First-principles data

Ta3Mo3CN5 (No. 3) / DFT-r2SCAN / volume 10.5 Å³/atom
Nb2Mn2FeAl (No. 63) / DFT-PBEsol / magnetic moment 0.47 μ_B/atom
Rb4SSe (No. 123), point defect Va_S[0], 48-atom cell, chemical potentials of the pure elements / SevenNet-l3i5+D3(BJ) (machine-learned potential) / formation enthalpy 2.50 eV
CsSnF3 (Pnma), (010) surface, 9.0 Å film / DFT-HSE06 / calculated minimum direct band gap 4.943 eV
(11-20) Li2BaSrSb2 surface (No. 164), film 12.1 angstroms in thickness / r2SCAN+D3(BJ)-ATM / calculated electronic band gap 1.31 eV
(110) RuRh4Al5 surface (No. 123), film 8.4 angstroms in thickness / HSE12 / electron work function 4.72 eV
(10-10) Sc3ZnAl3Ge2 surface (No. 189), film 17.6 angstroms in thickness / DFT-PBEsol / electronic density of states near the Fermi level (within about 0.2 eV) 0.465 states/eV per atom
Sn5Ge9 (No. 8), point defect Ge_Sn[0] (site 5 of 5), supercell of 42 atoms / DFT-PBEsol / electronic density of states near the Fermi level (within about 0.4 eV) 0.084 states/eV per atom